Crystal & Space group & Method & Energy of formation [eV per atom] \\
\hline
Ba$_4$Ta$_2$WO$_{12}$ (barium tantalum tungsten oxide) & No. 160 & r²SCAN & -3.17 \\
double perovskite NaLa$_2$OsO$_6$ & - & r²SCAN & -2.65 \\
Pb$_6$Se$_5$ (lead selenide) & No. 12 & r2SCAN+rVV10 & -0.50 \\
half-Heusler ZrRuTe & - & r²SCAN & -0.83 \\
bismuth copper oxyselenide & No. 129 & r²SCAN & -0.72 \\
CdIn2SnAs4 & I-42m & r2SCAN+rVV10 & -0.27 \\
Ba4Nb14O23 & Cmmm & r²SCAN & -2.75 \\
Li$_2$Co(SO$_4$)$_2$ & No. 14 & r2SCAN+U & -1.86 \\
BCl$_{2}$CsO$_{3}$Zn$_{2}$ & R32, No. 155 & r²SCAN & -2.05 \\
Ag$_2$BeSnSe$_4$ (silver beryllium tin selenide) & No. 121 & r2SCAN+rVV10 & -0.40 \\
Ba2Nb2O7 & C2/m & r²SCAN & -3.08 \\
Cs$_2$MnF$_5$ (cesium manganese fluoride) & No. 123 & r2SCAN+U & -3.01 \\